Simulation summary

- Zn2SeTe in I-42m: DFT-r2SCAN density ρ 5.487 g/cc, mean NN distance 2.510 angstrom, a 5.896 angstrom, lattice parameter c 23.49 angstrom, mean interatomic distance between zinc and its 4 nearest neighbouring atoms 2.552 angstrom
- (11-20) Ti2PtAgAl2 surface in No. 187, 6.6 Å film: r2SCAN+SOC (remark: doubtful: it includes the strain energy of another functional's geometry) γ$_{surf}$ 1.8 J m⁻²